DFT results

Calculations on a layer of adsorbed SiCl on Si-terminated hexagonal MoSi2(10-11) (slab cell with a surface area of 1.07 nm²) with rev-vdW-DF2 (remark: not checked against measurements) yield a mean formation energy per adsorbate at 8.4 per nm², referenced to SiH4(g), HCl(g) and H2(g) of -1.30 eV, a mean formation energy per adsorbate at 9.4 per nm², referenced to SiH4(g), HCl(g) and H2(g) of -1.15 eV and a mean formation energy per adsorbate at 10.3 per nm², referenced to SiH4(g), HCl(g) and H2(g) of -1.01 eV.
Calculations on (CH3)3CN/Mo(111) (slab cell with a surface area of 1.55 nm²) with RPBE//rev-vdW-DF2 (remark: not checked against measurements; the surface itself rearranges; a forced packing, past saturation) yield a mean formation energy per adsorbate at 5.2 per nm², referenced to CH4(g), NH3(g) and H2(g) of 5.30 eV.
Calculations on NH2 adlayer on Si-terminated C54-TiSi2(111) (slab cell with a surface area of 1.36 nm²) with rev-vdW-DF2 (remark: not checked against measurements; the surface itself rearranges; lies above a mixture of thinner and denser layers in rev-vdW-DF2) yield a mean formation energy per adsorbate at 7.3 per nm², against NH3(g) and H2(g) of -0.61 eV and a mean formation energy per adsorbate at 8.8 per nm², against NH3(g) and H2(g) of -0.54 eV.
With RPBE//rev-vdW-DF2, we obtain for SiH/Ru(0001) (slab cell with a surface area of 1.02 nm²) (remark: lies above a mixture of thinner and denser layers in rev-vdW-DF2) a mean formation energy per adsorbate at 3.9 per nm², against SiH4(g) and H2(g) of -1.34 eV.
With rev-vdW-DF2, we obtain for OH/Ir(111) (slab cell with a surface area of 1.03 nm²) (remark: a forced packing, past saturation) a mean formation energy per adsorbate at 16.5 per nm², against H2O(g) and H2(g) of 0.17 eV.